Simulation summary

We ran r2SCAN meta-GGA on Ba2Sr3CaMg2Si4O16 (space group Pm) and found that its atomic volume is 12.9 Å³/atom.